HSE06 hybrid DFT run on BaZrSn2O6 (P4mm) finished: calculated bandgap energy = 3.83 eV
DFT (PBEsol) run on Ni1 Ta7 (Im3̄m), (110) biaxial strain, ε = +1.5% finished: density of states N(E) averaged over approximately EF ± 0.2 eV = 1.005 states/eV per atom, E(ε) − E(0) = 5.995 meV atom⁻¹, ⟨σ∥⟩ (tension positive) = 3.675 GPa
r2SCAN meta-GGA run on Cr1 Ir6 Ru2 (C2/m), (001) biaxial strain, ε = +1.6% finished: density of states N(E) averaged over approximately EF ± 0.2 eV = 0.895 states/eV per atom, E(ε) − E(0) = 15.09 meV atom⁻¹, ⟨σ∥⟩ (tension positive) = 10.40 GPa
DFT (PBEsol) run on In4Hf2SnO12 (P1) (remark: doubtful) finished: directional harmonic mean hole mass ⟨1/mh*⟩⁻¹ = 2.611 m_0
TPSS run on Br1 In1 Te1 (C2/m), constrained to the RhTeBr lattice finished: density of states N(E) averaged over approximately EF ± 0.2 eV = 0.129 states/eV per atom
r2SCAN+D3(BJ) run on C₁₆H₄Cl₄N₄ (P1̄), (001) biaxial strain, ε = -0.5% finished: calculated bandgap energy = 1.72 eV
DFT (PBEsol) run on Au2 Cu1 In1 (P4/mmm) finished: min. optical phonon freq. at Γ (imag. as negative) = 50.59 1/cm, n(589 nm) = 1.621, extinction coefficient k at 193 nm = 1.664
TM run on Bi4 Cu1 Pd3 Sr2 (P4̄m2), uniaxial [100] strain of -2.4% finished: density of states N(E) averaged over approximately EF ± 0.2 eV = 0.461 states/eV per atom
DFT (PBEsol) run on Bi2 O6 Te1 (Cmce) finished: atomic volume = 13.4 Å^3/atom
r2SCAN meta-GGA run on Au4 Mn1 Pd3 (Immm) finished: density of states N(E) averaged over approximately EF ± 0.2 eV = 0.328 states/eV per atom, spin polarization ratio near the Fermi energy = -21.21 %, maximum site-projected spin moment = 4.245 Bohr magnetons
r2SCAN meta-GGA run on Sc2CoGaGe (C2/m), on the lattice of Sc2CoSiGe finished: calculated bandgap energy = 0.00 eV
r2SCAN+rVV10 run on MnSe (P-3m1), -2% biaxial strain in the (0001) plane finished: maximum site-projected spin moment = 4.236 Bohr magnetons, median optical excitation energy = 5.301 eV, E(ε) − E(0) = 4.790 meV atom⁻¹, ⟨σ∥⟩ (tension positive) = -1.885 GPa